r2SCAN+rVV10 run on CrF3(01-12) at its fivefold site, top Cr atom (originally bonded to 5 F) carrying 3 hfac (the surface has 3 F fewer), 1.27 nm² cell (remark: a state may be metastable; crowded by its periodic images) finished: Bader net atomic charge (NAC) of Cr = 2.06 e, total ligand charge from Bader analysis = -1.98 e, outward displacement of the Cr atom = 1.39 angstrom, shortest Cr-surface bond distance, d_min = 1.91 angstrom, residual coordination number of the Cr atom to the surface = 3
harmonic transition-state theory on rev-vdW-DF2 run on CCHCHCC* → CHCHC* + C2* on Si/Ti-terminated Ti5Si3(0001) (remark: this method missed its lab check on barriers; the program warned about an electronic state; an adsorbed atom has sunk below the surface) finished: log10 of the reverse rate coefficient in s⁻¹ per surface site at 300 °C, for unit coverages of the reacting species = -16.2
r2SCAN+rVV10 run on Hf2Si2O5N2 in the amorphous state, reaction Hf-O + NH3 → Hf-NH2 + H-O of one molecule with one Hf-O bond, one site picked for a low-lying product, d(Hf–O) = 1.96 Å, ∠Hf–O–Hf = 147°, attacked Hf bound to 6 O, leaving O to 2 Hf (remark: a learned potential made the glass; other bonds change too) finished: zero-point vibrational energy correction for the pre-reactive complex with respect to the separated molecule and glass = 0.13 eV
r2SCAN run on Cu [Fm-3m], ordered alloy with Zr on 1 of 16 Cu sites, neutral Cu15Zr cell of symmetry Fmmm, in tension along [110], other stresses relaxed finished: separation of the neighboring copper atoms pulled apart most under tensile loading to 6.2% strain = 2.719 angstrom, separation of the neighboring copper atoms pulled apart most under tensile loading to 7.5% strain = 2.766 angstrom, separation of the neighboring copper atoms pulled apart most under tensile loading to 10% strain = 2.853 angstrom
r2SCAN+rVV10 run on sphalerite-type GaN with Sr and Si occupying 4.17% and 4.17% of the cation sublattice, respectively, zero external stress, random alloy modelled by one Ga44Sr2Si2N48 SQS (remark: not checked against measurements) finished: a lattice parameter = 4.517 angstrom
ωB97X-D3(BJ) run on the gas-phase oxidative addition Pt(acac)2 + CH3CH2I → Pt(C2H5)(acac)2I, acac: acetylacetonate finished: Hirshfeld atomic charge on platinum in reactant 1 = 0.34 e, internuclear distance of the reacting C–I bond in the second reactant = 2.13 angstrom, MBO(C–I) for the reacting bond in the second reactant = 1.03, reaction-site C charge in the second reactant from Hirshfeld population analysis = -0.08 e
HSE06 (partly with r2SCAN force constants) + T-matrix and Boltzmann transport run on cubic diamond (C), Cu_i defect, 1 × 10²⁰ cm⁻³ defects in the -2 charge state, 1 unpaired electron each, at 300 K in the relaxation time approximation, excluding scattering by free carriers (remark: the same calculation in r2SCAN missed its lab check on dopants that give free carriers; leaves out scattering by the defect's spin or reorientation; from a small supercell, whose images affect the defect strongly) finished: phonon frequency at 50% cumulative lattice thermal conductivity = 5.5 THz, cutoff phonon mean free path for 50% accumulation of κ_lat = 450 nm
HSE06 on r2SCAN geometries run on amorphous indium zinc oxide with an atomic In:Zn ratio of 5:1, O atom (bonded to 4 In; 3.68 Å from the defect) at interstitial H (charge -1; as a hydroxyl; nearest metals In at 2.4 Å, Zn at 2.5 Å, In at 2.7 Å, In at 2.9 Å and In at 2.9 Å) (remark: such values missed their lab check; a learned potential made the glass; it may ionize in a larger cell; metals trap two of the electrons, and in HSE06 such forms are almost never as stable as charge +1) finished: ¹⁷O QCC (C_Q) = 1.91 MHz
r2SCAN+rVV10 run on clean Ir(111) surface, loss peak (mostly the umbrella of CH3 bonded to C) in the infrared difference spectrum (after less before, reacting groups only, field normal to the surface, 20 cm-1 line width) of the step ZnEt* → Zn* + Et* (earlier: ZnEt2 dissociates at its bond to Et), computational cell 1.0 nm² in area (remark: not checked against measurements; noisy force constants; the product may have lower forms) finished: IR int. loss (normalized per cell, height-matched single line) = 2.5 km/mol
r2SCAN ΔSCF on r2SCAN+rVV10 geometries run on bare monoclinic HfO2(001), surface Hf atom (bonded to 4 O, and to 2 F of the adsorbate; 0.8 Å below the adsorbate-free surface's top heavy atom) beside reacted SiF4 (split into F3Si (on Hf and O) and F (on Hf)), coverage 0.95 per nm² (remark: its lab check passed, but had no case like this; the surface is metastable, as it has a lower form; its calibration, in a metal, may not carry over; other products may be lower; less sure for a transition metal in a compound) finished: Hf 4f7/2 binding energy (referenced to the vacuum level of the adsorbate-free surface, calibrated to one measured line) = 22.42 eV
r2SCAN run on amorphous In-Zn oxide (In:Zn = 1:5), O atom (bonded to 2 In and 2 Zn; 2.85 Å from the defect) at an O vacancy holding one H (charge +1; as H on metal; the missing O was bonded to 4 Zn; nearest metals Zn at 1.9 Å, Zn at 2.0 Å, Zn at 2.0 Å, Zn at 2.6 Å and In at 3.0 Å) (remark: such values missed their lab check; a learned potential made the glass) finished: ¹⁷O QCC (C_Q) = 2.42 MHz, EFG asymmetry parameter η = 0.51
RPBE//r2SCAN+rVV10 run on LiF (100) surface, ligand transfer F* + HCOOH → HCOO* + HF, which hands HCOO to a top Li atom (originally bonded to 5 F), periodic surface cell, 1.18 nm² in area (remark: r2SCAN+rVV10 missed its lab check on barriers; a lower path may exist; no saddle was found; the ligand ends on another atom) finished: activation energy from the adsorbed state = 1.03 eV
r2SCAN on r2SCAN+rVV10 geometries run on GeSe in the amorphous state, reaction Ge-Se + H2O → Ge-OH + H-Se of one molecule with one Ge-Se bond, one site chosen for a low-lying TS, d(Ge–Se) = 2.52 Å, ∠Ge–Se–Ge = 89°, 3 Se on the attacked Ge, 2 Ge on the leaving Se (remark: not checked against measurements; a learned potential made the glass) finished: initial-state energy (molecule next to the bond) referenced to the free gas and the bare glass = -0.19 eV
PBEsol ΔSCF on r2SCAN+rVV10 geometries run on adsorbate-free CoSi2(111) cut to expose an intact Si-Co-Si sandwich layer, C atom (bonded to 3 H and N; C-N 1.44 Å) of intact adsorbed Al(NMe2)3, adsorption density 0.91 nm⁻² (remark: not checked against measurements; the hole is probably overscreened in this small cell) finished: core-level C 1s binding-energy shift (relative to C bonded to 3 H and N in gaseous Al(NMe2)3, after adding the adsorbate-free surface's work function) = -0.67 eV
ωB97M-V/C-PCM//B3LYP-D4 run on SiF3–OSiH3 + H3O⁺(aq) (Si–O acid hydrolysis, SiO2 cluster model), microsolvated by 6 extra waters, 1 mol/L etchant, associative route (remark: this method missed its lab check; probably too high, as the hydronium must stay beside the bond) finished: ΔG(separated reactants → reactant complex) at 25 °C = 33.5 kJ/mol, Gibbs energy of activation Δ‡G for TS1 measured from the isolated reactants (formation of the Si-O bond, 25 °C) = 46.9 kJ/mol, ΔG of the first intermediate (adduct) vs. separated reactants at 25 °C = 44.9 kJ/mol, G_rel of intermediate 2 (adduct, 25 °C, reference: reactants at infinite separation) = 41.6 kJ/mol, G_rel of the 3rd TS (H transfer, T = 25 °C, zero at separated reactants) = 51.7 kJ/mol, free energy of adduct intermediate IM3 with respect to the isolated reactants at 25 °C = 50.6 kJ/mol
one-shot HSE06 on r2SCAN+rVV10 orbitals and geometries run on T-phase (P42/nmc) ZrO2 (101) film with 6 layers of metal ions and vacuum on both sides, orientation given for a 3.6 × 3.6 × 5.2 Å bulk cell, each surface carrying 2 adsorbed H2O per 45 Å² (remark: the same calculation in r2SCAN+rVV10 missed its lab check) finished: E_surf (mean of both faces, relative to the crystal and free H2O at 0 K) = 0.30 J m-2, ΔE per adsorbed H2O with respect to the clean film (negative when adsorption is favored) = -1.222 eV
HSE06 run on near-interface O vacancy with added NH, for a-SiO2 on a-InGaZnO4, in the amorphous InGaZnO4, 3.3 Å away from interface 1 (remark: one site in one model; a metastable level; the passivant doesn't stay bonded at the defect; includes a wider rearrangement of the stack; an unsure charge correction; its depth differs with its charge; this method missed its lab check) finished: (+6/+5) charge transition level above the a-InGaZnO4 VBM = 1.55 eV, (+5/+4) charge transition level above the a-InGaZnO4 VBM = 1.16 eV
binary-encounter-Bethe (BEB) theory on G0W0 levels//ωB97X-D3(BJ) run on gaseous W(NtBu)2(NMe2)2, name: bis(tert-butylimido)bis(dimethylamido)tungsten (BTBMW) (remark: not checked against measurements) finished: electron-impact ionization rate constant (Maxwellian EEDF, Te = 2 eV) = 2e-15 m³/s, electron-impact ionization rate constant (Maxwellian EEDF, Te = 3 eV) = 1.3e-14 m³/s, electron-impact ionization rate constant (Maxwellian EEDF, Te = 5 eV) = 7.7e-14 m³/s, electron-impact ionization rate constant (Maxwellian EEDF, Te = 10 eV) = 3.8e-13 m³/s
TASK on r2SCAN geometries run on crystalline AlAs (F-43m) containing 6.25 Ge_As impurities per hundred As sites (1.4×10²¹ cm⁻³), periodically doped with neutral impurities, r2SCAN cell parameters from before doping, excluding SOC (remark: not checked against measurements; the mass is rough, as the band is strongly mixed) finished: ratio of doped to pristine band group velocity at the Fermi level, with supercell folding corrected for = 1.03
r2SCAN+rVV10 run on α-As2Se3, Ni_i defect finished: Bader charge on Ni for defect charge state q = +2 = 0.70 e, Bader charge on Ni for defect charge state q = +1 = 0.49 e, Bader charge on Ni for defect charge state q = 0 = 0.20 e, Bader charge on Ni for defect charge state q = -2 = 0.15 e
r2SCAN run on amorphous gallium zinc oxide with an atomic Ga:Zn ratio of 2:1, O atom (bonded to 2 Ga and 1 Zn; 3.77 Å from the defect) at an O vacancy with one H 2.8 Å away (charge -1; as H on metal; the missing O was bonded to 2 Ga and 1 Zn; the metals nearest to the vacant site are Ga at 1.5 Å, Ga at 1.5 Å, Zn at 2.6 Å, Ga at 3.5 Å and Zn at 3.5 Å) (remark: not checked against measurements; a learned potential made the glass; metals trap two of the electrons; without the cell's charged background, about 0.2 eV higher per unit of positive charge; with the core hole its sign may differ) finished: initial-state ΔBE(O 1s) vs. the O mean in the defect-free film = 0.08 eV, initial-state chemical shift of the O 1s XPS binding energy from the same atom's defect-free value = -0.20 eV
r2SCAN run on GaAs, Mo_Ga defect, charge state -1 (remark: such values missed their lab check, which had only other elements; one k-point can split like atoms by about 0.3 eV) finished: initial-state EB(defective) − EB(pristine) for Ga 2p, averaged over 11 atoms 4.0 Å from the defect center = -0.33 eV
r2SCAN run on alpha-Al2O3 [R-3c, No. 167], C_O-Ge_Al associate, charge 0, C1 symmetry, local vibrational mode: the only one (remark: its lab check passed, but had no case like this) finished: harmonic wavenumber = 984 cm⁻¹, harmonic LVM frequency (defect carbon as ¹³C instead of ¹²C) = 951 cm⁻¹
r2SCAN+rVV10 run on Si0.25Ge0.75(001)-2×1 (clean), band of the Si-C stretch of CH3 bonded to Si (mixed with the wag of SiH2 bonded to C and Si; one mode per cell) at the reacting site after the step SiH3CH3(g) → SiH2CH3* + H* (at the two atoms of one dimer (bare Si and bare Si)), computational cell 2.5 nm² in area (remark: not checked against measurements; the product may have lower forms) finished: integrated IR absorption intensity per cell, polarised along the surface normal = 14 km/mol